First-principles data

1. VAgCs₂S₄ (#70), Ti on the vanadium site (Ti_V), 1 of 4 replaced: r2SCAN meta-GGA (remark: doubtful) total spin magnetic moment of the cell 0.984 μ_B
2. Cd₂Ag₃CuGe₂Se₄Te₄ (#1): DFT (PBEsol) atomic volume 27.4 Å^3/atom
3. Ga₄CoBa (#51), neutral Ga antisite on the Co site (Ga_Co), simulation box of 24 atoms: r2SCAN meta-GGA mean radial displacement of the defect's first coordination shell (positive outward) 0.123 angstrom, displacement d_max of the most displaced host atom 0.237 angstrom
4. InCu₂Se₂S (#9): DFT (PBEsol) calculated bandgap energy 0.00 eV
5. SnNiNb (#194), Zn on the Sn site (Zn_Sn), 1 of 12 replaced: r²SCAN+SOC (remark: doubtful: it includes the strain energy of another functional's geometry) substitutional energy 0.05 eV
6. InGa2Al3Sb6 (Cm), Ge substituting for Ga (site 2 of 2), 1 in 6: r2SCAN meta-GGA lattice constant a 14.60 angstrom, unit-cell parameter b 4.424 angstrom, lattice parameter c 12.47 angstrom, mean dopant–neighbour distance over the 4 closest atoms 2.711 angstrom, per-atom volume change ΔV/V0 0.765 %
7. CsCl-type InPd, Rh on the In site (Rh_In), doped with 6.25% rhodium: HSE06 hybrid DFT DOS within ~0.4 eV of EF 0.265 states/eV per atom
8. AgSeF₅ (#9): DFT (PBEsol) shear modulus (VRH average) 3.70 GPa, Hill-averaged Young's modulus 9.58 GPa, Poisson's ratio (Hill) 0.295
9. IrZr₂P (#11): r2SCAN meta-GGA smallest interatomic separation 2.509 angstrom
10. Sr₅BaO₆ (#12): DFT (PBEsol) (remark: without LO-TO splitting) highest phonon wavenumber at q = 0 (without LO–TO splitting) 423 1/cm
11. Ag₂H₂F₅ (#71), (100) facet, d_slab = 7.1 Å: OFR2 ionization energy 6.96 eV
12. FeSi₂ (#123), Rh on the Si site (Rh_Si), 1 of 16 replaced: HSE06 hybrid DFT (remark: doubtful: it includes the strain energy of another functional's geometry) substitutional energy 0.11 eV